Computed values

We ran r²SCAN on BeMgCd2Te2Se2 (Cmm2, no. 35) and found that its mean distance from Se to its 4 nearest neighbours is 2.569 Å.
When Ag2HgSiS2Se2 (Fmm2, no. 42) is calculated with PBEsol, the volume is 23.4 Å³ per atom.
When KBa2ReO6 (Fm-3m, no. 225) is calculated with PBEsol (remark: doubtful: the cell is unstable against strain in DFT), the bulk modulus is 87 GPa.
When CsRbIn2O4 (I-4, no. 82) is calculated with HSE06, the calculated band gap is 3.27 eV.